DFT results

Calculations on Ca2Pd3Sb (R-3m) with r2SCAN yield an average Bader charge of Ca of 1.37 e, an average Bader charge of Pd of -0.81 e and an average Bader charge of Sb of -0.31 e.
Calculations on AlZn2MgY4 (R-3m) with r2SCAN yield an electric field gradient Vzz at Mg of -0.26 ×10²¹ V/m², a quadrupole asymmetry parameter for magnesium of 0.00, an absolute value of the nuclear quadrupole coupling constant of magnesium of 1.26 MHz, a highest nuclear quadrupole resonance frequency of magnesium of 0.378 MHz, an electric field gradient Vzz at Zn of 0.66 ×10²¹ V/m² and a quadrupole asymmetry parameter for zinc of 0.00.
Calculations on IrCo5Ti6 (Immm) with r2SCAN yield an electron occupation of the 3d subshell per titanium atom of 2.9, a normalized first moment of the occupied Ti 3d projected density of states about EF of -2.41 eV, an electron occupation of the 3d subshell per cobalt atom of 7.8, a normalized first moment of the occupied Co 3d projected density of states about EF of -2.64 eV, an electron occupation of the 5d subshell per iridium atom of 7.9 and a normalized first moment of the occupied Ir 5d projected density of states about EF of -3.97 eV.
Calculations on Y3S2 (R-3c) with r2SCAN yield a DOS at EF of 0.51 per eV per atom.
Calculations on ScGdO3 (Imma) with HSE06 yield a calculated minimum direct band gap of 5.34 eV.
Calculations on NiRbCsH6 (P3m1) with r²SCAN+rVV10 yield an electron occupation of the 1s subshell per hydrogen atom of 1.3 and a barycentre of the filled part of the H 1s band referenced to the valence band edge Ev of -1.27 eV.
With r2SCAN, we obtain for Ga4Ta11 (P2/m) a formation enthalpy of -0.21 eV/atom.
Calculations on YSc3Zr2N6 (C2/m) with r2SCAN yield an optical dielectric constant (real part, 633 nm) of -0.38 and an imaginary part of the relative permittivity at 633 nm of 0.68.